AlN(0001), with three F for every four top Al atoms, surface Al atom (bonded to 3 N, and to Cl of the adsorbate; 1.7 Å below the adsorbate-free surface's top heavy atom) beside reacted SiH2Cl2 (split into ClH2Si (on Al and F) and Cl (on Al)), coverage 1.00 per nm²; HSE06 ΔSCF on r2SCAN+rVV10 geometries (remark: its lab check passed, but had no case like this; the slab has an unscreened polarization field; the slab's own field lowers the top's lines by roughly 0.55 eV against the substrate's; its calibration, in a metal, may not carry over; other products may be lower); core-level Al 2p3/2 binding energy (from the vacuum level of the adsorbate-free surface, calibrated to one measured line): 79.86 eV
F-terminated amorphous Al₂O₃ (7.2 F nm⁻²), surface Al atom (bonded to 4 O and F, and to O of the adsorbate; 1.7 Å below the adsorbate-free surface's top heavy atom) beside intact adsorbed hexafluoroacetylacetone (enol), adsorbate coverage of 0.90 per nm²; PBEsol ΔSCF on r2SCAN+rVV10 geometries (remark: its lab check passed, but had no case like this; one small patch, and a learned potential made the glass; the surface is metastable, as it has a lower form; its calibration, in a metal, may not carry over); core-level Al 2p3/2 binding energy (from the vacuum level of the adsorbate-free surface, calibrated to one measured line): 81.58 eV